First-principles data

Calculations on the (010) facet of Ga$_{2}$Al$_{3}$As$_{4}$Sb [No. 44] (8.2 Å slab) with DFT-LDA yield a VBM depth below vacuum of 4.95 eV.
Calculations on the (010) facet of Cd$_{3}$ZnS$_{3}$Se [No. 8] (10.2 Å slab) with r2SCAN+D3(BJ) yield a VBM depth below vacuum of 6.18 eV.
With r2SCAN meta-GGA, we obtain for the (010) surface of Ga2AlAsTe3 [Cm] (6.1 Å film) a VBM depth below vacuum of 4.76 eV.
Calculations on the (100) facet of MgHg$_{2}$Zn$_{2}$Se$_{5}$ [No. 119] (8.3 Å slab) with r2SCAN+D4 yield a VBM depth below vacuum of 5.74 eV.